Calculated properties

When SrCaGe [Pnma] is calculated with HSE, the calculated electronic band gap is 0.86 eV.
We ran an optimally tuned hybrid with spin-orbit coupling on tetragonal Cd2SnSiP4 [I-4] and found that its calculated electronic band gap is 1.95 eV.